Simulation summary

| compound | space group | system | theory | remark | result | measured |
|---|---|---|---|---|---|---|
| SnO2 | Pca21 | on the lattice of ZrO2 | DFT (PBEsol) | - | mean distance to the nearest neighbour 2.011 Å; mean distance from the Sn site to its 7 nearest neighbours 2.185 Å | - |
| TiGeO4 | P63mc | - | DFT (PBEsol) | - | volume 22.6 Å³/atom | - |
| ordered Hf0.75Zr0.25O2 | P-42m | (001) biaxial strain, ε_∥ = +1%, ε_⊥ = 0 | DFT (PBE) | doubtful | hole mass (harmonic mean over directions) 1.411 m_e | - |
| LaNi2Sn2 | I4/mmm | - | r2SCAN meta-GGA | - | lattice constant a 4.466 Å; lattice constant c 10.44 Å; density 7.872 g/cm³; mean distance to the nearest neighbour 2.698 Å | a = 4.461, c = 10.19 Å (CeAl2Ga2 type) |
| alpha-quartz SiO2 | - | -1.5% (0001) biaxial strain | DFT (PBE) | - | lattice constant a 4.954 Å; lattice constant c 5.533 Å; density 2.545 g/cm³; mean distance to the nearest neighbour 1.625 Å; shortest distance from O to its first shell of neighbours 1.625 Å; longest distance from O to its first shell of neighbours 1.629 Å | unstrained SiO2 (quartz, P3121): a = 4.913, c = 5.405 Å (298 K); unstrained SiO2 (β-quartz (low-temperature form, trigonal), P3121): density 2.65 g/cm³ (293 K) |
| In3As2Sb | P3m1 | - | DFT (PBEsol) | - | lattice constant a 4.409 Å; lattice constant c 10.81 Å; density 5.620 g/cm³; mean distance to the nearest neighbour 2.665 Å | - |
| CeIrAs | P63/mmc | - | DFT (PBEsol) | - | volume 19.7 Å³/atom | - |
| NaSb | P4/mmm | in the NaPb lattice | DFT (PBEsol) | - | density of states within about 0.2 eV of the Fermi level 0.348 states/eV per atom; mean Fermi velocity 10.96 10⁵ m/s | - |
| Cd2SnSe2Te | I4/mmm | - | DFT-LDA | - | formation energy -0.34 eV/atom | - |
| BaO2 | Pnma | - | DFT (PBE) | - | hole mass (harmonic mean over directions) 4.135 m_e | - |
| In3PSb2 | I4/mmm | external pressure of 3 GPa | r2SCAN meta-GGA | - | lattice constant a 4.124 Å; lattice constant c 17.48 Å; density 6.917 g/cm³; mean distance to the nearest neighbour 2.795 Å; shortest distance from In to its first shell of neighbours 2.664 Å; longest distance from In to its first shell of neighbours 3.119 Å | - |
| Pt5AgCu3Al3 | P2/m | - | EAM (force field) | doubtful: it relaxed to a cell whose proportions differ from the given one's by over 8%; without LO-TO splitting | highest zone-center phonon 299 cm-1 | - |
| Nb4CN3 | P3m1 | - | DFT (PBE) | doubtful: it includes the strain energy of another functional's geometry | formation energy -1.02 eV/atom | - |
| InAl2Sb3 | Imm2 | - | DFT (PBE) | - | volume 32.3 Å³/atom | - |
| Cd6S5Se | P3m1 | +1.6% (10-10) biaxial strain | DFT (PBEsol) | - | volume 25.5 Å³/atom | - |
| YNbB4 | Pmmm | - | PET-OMAD-S (machine-learned potential) | - | bulk modulus 207 GPa | - |